Calculated properties

| Formula | Symmetry | Method | Absolute value of eQV_zz/h at the lithium nucleus [MHz] | Highest-frequency Li NQR line [MHz] | Principal EFG component Vzz at the Sb site [×10²¹ V/m²] | η of the EFG at Sb | Absolute value of eQV_zz/h at the antimony nucleus [MHz] | Highest-frequency Sb NQR line [MHz] |
|---|---|---|---|---|---|---|---|---|
| RbLiSb2Cl8 | P-1 | r²SCAN+rVV10 | 0.129 | 0.071 | -16.9 | 0.56 | 222 | 63.3 |